Computed values

As measured, Cu1 O1 Se1 Y1 (tetragonal, P4/nmm) at ambient pressure has an optical gap of 2.58 eV (powder, direct, diffuse reflection). Cu1 O1 Se1 Y1 [#129] (at 7.5 GPa) was studied in r²SCAN+rVV10, where its calculated minimum direct band gap equals 2.149 eV.
Ge5Si3 [Cm] was studied in HSE06, where its calculated minimum direct band gap equals 1.306 eV.
palladium platinum germanide (PdPtGe) [#129] was studied in LDA, where its V/N equals 15 Å3/atom.
MgZn4Se3Te2 [Cm] (-2% biaxial strain in the (001) plane) was studied in r²SCAN, where its lowest optical phonon frequency at Γ (imaginary shown as negative) equals 47.67 1/cm, its relative permittivity ε_r (electronic contribution, averaged over directions) equals 6.469 and its isotropically averaged refractive index n(λ → ∞) equals 2.543.
Within r²SCAN, rubidium barium thorium selenide (Rb2BaThSe4) [#10] is found to have a Ba-site bond length averaged over the 6 nearest neighbours of 3.244 Å.
Within LDA, Ca1 Li2 O1 Se1 [#123] is found to have a ΔE_f of -2.1 eV per atom.
Within r²SCAN, cobalt zirconium germanide (Co2ZrGe2) [#139] (+0.8% (110) biaxial strain) (remark: without LO-TO splitting) is found to have a highest Γ-point phonon frequency of 330 1/cm.
Within r²SCAN, ordered Rb1.25K0.75S [#6] (remark: without LO-TO splitting) is found to have a highest Γ-point phonon frequency of 199 1/cm.
As1 Bi1 O6 Sr1 [#149] was studied in HSE06, where its lowest optical phonon frequency at Γ (imaginary shown as negative) equals 119.3 1/cm.
Zr2NiAg intermetallic [#225] was studied in GGA-PBEsol, where its V/N equals 18 Å3/atom.
B4N3P [Cm] was studied in PET-MAD-S 1.6+D3(BJ) (machine-learned potential) (remark: without LO-TO splitting), where its highest Γ-point phonon frequency equals 1115 1/cm.
Within MS2, CaZnSn intermetallic [#186] is found to have a mean density of states in a window of roughly ±0.2 eV centred on E_F of 0.124 states/eV per atom.
TiTe [Pnma] was studied in optB86b-vdW, where its ΔE_f equals -0.7 eV per atom.
barium tantalum oxide (Ba3Ta2O8) [#166] was studied in DD-RSH-CAM, where its calculated minimum direct band gap equals 7.713 eV.
Within r²SCAN+SOC, barium calcium niobium boride (BaCaNb2B8) [#71] is found to have a ΔE_f of -0.4 eV per atom.
Ge2 Mg1 Si1 Y1 [#156] was studied in MACE-MPA-0 (machine-learned potential), where its bulk elastic modulus equals 52 GPa.